Calculated properties

| formula | space group | system | theory | remark | average Fermi velocity [10⁵ m/s] |
|---|---|---|---|---|---|
| Pt2InGa | P4/mmm | - | HSE12s | doubtful | 9.083 |
| ScZr2 | I4/mmm | - | optB86b-vdW | doubtful | 2.464 |
| La2YGa | P4/mmm | - | LDA | - | 2.833 |
| PdNiAuIn | Pmmm | ε_biax = -2% in the (001) plane | HSE06 | doubtful | 6.881 |
| La2RuSe | R-3m | - | PBEsol | doubtful | 1.905 |
| ZrAu2Ga | Fm-3m | - | WC | doubtful | 7.277 |
| ZrHfMo | P3m1 | - | HSE06 | doubtful | 4.120 |
| Mg2AuIn | Fm-3m | - | PBEsol | doubtful | 13.45 |